At the r2SCAN+rVV10 level, C19H18N2O [P-1] shows a N 2p electron count per atom (filled states) of 3.5 and a band center ε_2p − E_VBM of occupied N states of -3.73 eV.
At the r²SCAN level, Y2NiRh [P21/m] shows a 11 component of the elastic stiffness tensor in Voigt notation of 124 GPa, a 12 component of the elastic stiffness tensor in Voigt notation of 82.9 GPa, a 13 component of the elastic stiffness tensor in Voigt notation of 60.7 GPa, a 22 component of the elastic stiffness tensor in Voigt notation of 119 GPa, a 23 component of the elastic stiffness tensor in Voigt notation of 80.9 GPa and a 33 component of the elastic stiffness tensor in Voigt notation of 120 GPa.
At the r²SCAN level, BaAgAl2Sn [I4mm] shows a N(EF) including spin-orbit coupling of 0.29 per eV per atom.
At the r²SCAN level, URhGa5 [P4/mmm] shows a minimum Rh–Ga interatomic distance of 2.53 Å, a first-neighbor distance r(Ga–Ga) of 2.69 Å and a minimum U–Ga interatomic distance of 3.00 Å.